DFT results

Within DFT (r2SCAN), HfTa4Mn5 [P4/mmm, #123] is found to have a mean Bader basin volume (Hf) of 13.7 Å³, a mean Bader basin volume (Ta) of 14.6 Å³ and a mean Bader basin volume (Mn) of 14.3 Å³.
Within DFT (r2SCAN), Mg2Co2Sn [P4/mbm] is found to have a mean Bader charge (Mg) of 1.55 e, a mean Bader charge (Co) of -1.18 e and a mean Bader charge (Sn) of -0.75 e.
PuFeGeH2 [Cmcm, #63] was studied in DFT (r2SCAN), where its nearest neighbours (Fe–H) equals 1.80 Å, its nearest neighbours (Pu–H) equals 2.27 Å and its nearest neighbours (Fe–Ge) equals 2.54 Å.
Within DFT (r2SCAN), ordered MgTa0.5Nb0.5N2 [P2/m, #10] is found to have a field gradient Vzz (Ta) of -8.04 ×10²¹ V/m², a field gradient's asymmetry (Ta) of 0.03, a quadrupole coupling size (Ta) of 616 MHz, a highest NQR line (Ta) of 132 MHz, a field gradient Vzz (Nb) of -3.12 ×10²¹ V/m² and a field gradient's asymmetry (Nb) of 0.04.